Calculated properties

rev-vdW-DF2 predicts that the band of the torsion of OH bonded to Si (mixed with the bend of OH bonded to Si; the higher in wavenumber of 2 such; one mode per cell) at the reacting site after the step O-SiHCl2* + H2O → O-SiHCl(OH)* + HCl (earlier: SiHCl3 binds at O-H and loses Cl as HCl) on amorphous SiO₂ with 4.1 OH/nm² (1.5 nm² cell) (remark: not checked against measurements; one small patch, and a learned potential made the glass; the product may have lower forms) has an IR band intensity per simulation cell (electric field along the surface normal) of 58 km/mol. rev-vdW-DF2 predicts that the band of the Si-H stretch of SiH bonded to Cl and two Si (one mode per cell) at the reacting site before the step Cl* + H* → HCl(g) (with both atoms from the first of two neighbouring top atoms that aren't dimerised (SiH-Cl and SiH-H); each site atom also has an outer H) on Si (001) (2×1 phase, H-capped elsewhere) (2.4 nm² cell) (remark: not checked against measurements) has an IR band intensity per simulation cell (electric field along the surface normal) of 0.0 km/mol.